Simulation summary

At the PBEsol on r2SCAN+rVV10 geometries level, a (100) superlattice of rutile TiO2 and SiO2 (3 and 3 cation planes in turn, stress-free, space group P2/m, the ideal rutile cell's axes) (remark: not checked against measurements) shows an average Born effective charge of Ti along the a axis of 4.33 e, an average Born effective charge of Ti along the b axis of 5.12 e, an average Born effective charge of Ti along the c axis of 7.61 e, an average Born effective charge of Si along the a axis of 5.19 e, an average Born effective charge of Si along the b axis of 4.25 e and an average Born effective charge of Si along the c axis of 4.18 e. According to ωB97M-V//ωB97X-D3(BJ), the gas-phase ion-pair formation e⁻ + CHBr2 → CHBr⁺ + Br⁻ + e⁻ (remark: not checked against measurements) has a thermochemical threshold E$_{th}$(0 K) of 8.67 eV. According to GGA-PBEsol, Pca2_1 Hf$_{0.5}$Zr$_{0.5}$O$_2$:(Y,Ce) with 12.5% Y and 6.25% Ce on the cation sublattice and 3.12% charge-compensating V_O on the O sublattice (cell and ions relaxed to zero stress, single Hf$_{13}$Zr$_{13}$Y$_4$Ce$_2$O$_{62}$ SQS cell, single-domain state, 1 along the long axis, 3 along P measured from the fluorite phase) (remark: not checked against measurements; the polar phase is strongly distorted; a more distorted form of the stress-free polar phase is lower) has a stress-form piezoelectric constant (e31) of 0.63 C m⁻², a stress-form piezoelectric constant (e32) of -0.24 C m⁻², a stress-form piezoelectric constant (e15) of 0.18 C m⁻² and a stress-form piezoelectric constant (e24) of 0.92 C m⁻². According to PBE0-D3(BJ), the gas-phase reaction Pb(NEtMe)4 → Pb(NEtMe)3 + NEtMe (remark: not checked against measurements) has a BDE_298 of 82.9 kJ/mol and a reaction entropy at 298 K and 1 bar of 215 J/(mol K). At the r²SCAN level, a free-standing 1.55 nm thick (111) film of NiSi2 (Fm-3m) (15 atomic layers, both faces Si-terminated and cut 0.78 Å above the next Ni layer) shows a DOS at E$_F$ of 0.270 states/(eV atom). According to rev-vdW-DF2 on r2SCAN+rVV10 geometries, one Nb atom on free-standing pristine monolayer 1H-MoS2 (remark: the same calculation in r2SCAN+rVV10 missed its lab check; a lower state that displaces an atom of the sheet isn't counted) has an adsorption energy at the most stable site, relative to the isolated atom (positive = bound) of 2.97 eV. At the RPBE on rescaled r2SCAN geometries level, the bound N–vacancy pair, with the vacancy on the Rh site, in cubic rhodium aluminide (Pm$\bar{3}$m) (N adjacent to 4 Al and 1 Rh, including the cost of creating the Rh vacancy, relative to gas-phase N$_2$ and pure rhodium) (remark: not checked against measurements) shows a solution energy E$_{sol}$ excluding zero-point energy of 2.69 eV and a solution energy with zero-point vibrational energy (ZPVE) evaluated at the r2SCAN level of 2.72 eV. According to LAK + defect scattering theory, interstitial O in Cu (Fm-3m) has a specific residual resistivity (dilute limit) of 6.86 μΩ cm per at.%.